We ran HSE06 on neutral V_Ge in Ba3Ge2Si2 (space group Immm) (supercell size: 35 atoms, reference: pure elements) (remark: doubtful: it includes the strain energy of another functional's geometry) and found that its ΔEf is 1.55 eV.
We ran HSEsol on the (110) surface of MgSc2Zn (space group P4mm) (6.6 Å film) and found that its work function is 3.19 eV.
We ran HISS on ScHfIr2(110) (space group P4/mmm) (11.0 Å thick layer) and found that its work function is 4.41 eV.
When H substituting for O (site 1 of 3) in GeGa2O4 (space group Ama2) (1 in 24) is calculated with HSE06, the ΔE_sub is 4.52 eV.
We ran r2SCAN on neutral V_Ru (next to 1 Co, 5 Ru, 4 Ta and 4 Ti) in Ti3TaRu3Co (space group P4mm) (supercell size: 32 atoms, reference: pure elements) and found that its ΔEf is 2.81 eV.
When Sn_Si in beta-ZrSi (1 out of 12) is calculated with HSE06, the DOS near EF (about ±0.4 eV) is 0.275 states/eV per atom.
We ran PBEsol on Zn2HfO4 (space group Pbam) and found that its static dielectric constant ε0 is 26.0.
When Co_Ti (12-fold site) in Ti5Te4 (space group I4/m) (10% Co-doped) is calculated with PBEsol+DMFT (remark: doubtful: the cells may differ in a second way, such as a distortion that only some of them made, so their differences needn't come from the stated change), the largest local d moment surviving at long times in the paramagnet is 1.286 Bohr magnetons and the largest instantaneous d-shell magnetic moment is 1.714 Bohr magnetons.
When neutral V_Y (14-fold site) in Y4Co4Ga (space group C2/m) (supercell size: 27 atoms, reference: pure elements) is calculated with r2SCAN (remark: doubtful), the ΔEf is 1.21 eV.
When a two-dimensional crystal of GaAlS3 (space group Cmc2_1) (2 monolayers) is calculated with r2SCAN, the computed band gap is 3.21 eV.
We ran PBEsol on Pt7Ni4(100) (space group P-1) (4.5 Å thick layer) and found that its surface energy γ is 2.36 J m⁻².
We ran PET-OMat-S (machine-learned potential) on ZnGa4Al5 (space group P2/m) and found that its isotropic shear modulus μ (Hill approximation) is 7.09 GPa, its Hill-averaged Young's modulus is 20.35 GPa, its Poisson's ratio (Hill) is 0.435, its longitudinal sound speed in the polycrystalline material is 3.651 km s⁻¹, its vt (polycrystal) is 1.238 km s⁻¹ and its Debye temperature from elastic constants is 162.4 K.